{"formula": "Tl₆Ti₂O₆S", "sg": "No. 12", "xc": "r2SCAN+rVV10", "mean refractive index change per unit pressure [10⁻³ per GPa]": 99.94, "maximum acousto-optical figure of merit n⁶p²/(ρv³) for longitudinal sound waves [10⁻¹⁵ s³/kg]": 551.18, "max. Brillouin FOM (n⁷p²/ρv) [10⁻⁹ m² s/kg]": 3449}
{"formula": "Cs2Te3", "sg": "Cmc21", "xc": "DFT (r2SCAN)", "mean refractive index change per unit pressure [10⁻³ per GPa]": 288.29, "max. stress optical coefficient (SOC) [per TPa]": 308.81, "maximum acousto-optical figure of merit n⁶p²/(ρv³) for longitudinal sound waves [10⁻¹⁵ s³/kg]": 2908.91, "max. Brillouin FOM (n⁷p²/ρv) [10⁻⁹ m² s/kg]": 22431.9}
{"formula": "LiBiCl₄", "sg": "No. 88", "xc": "r2SCAN+rVV10", "mean refractive index change per unit pressure [10⁻³ per GPa]": 10.30, "maximum acousto-optical figure of merit n⁶p²/(ρv³) for longitudinal sound waves [10⁻¹⁵ s³/kg]": 13.17, "max. Brillouin FOM (n⁷p²/ρv) [10⁻⁹ m² s/kg]": 268.9}
{"formula": "KCuThS₃", "sg": "No. 63", "xc": "r2SCAN+rVV10", "mean refractive index change per unit pressure [10⁻³ per GPa]": 27.11, "max. stress optical coefficient (SOC) [per TPa]": 19, "maximum acousto-optical figure of merit n⁶p²/(ρv³) for longitudinal sound waves [10⁻¹⁵ s³/kg]": 71.25, "max. Brillouin FOM (n⁷p²/ρv) [10⁻⁹ m² s/kg]": 669.2}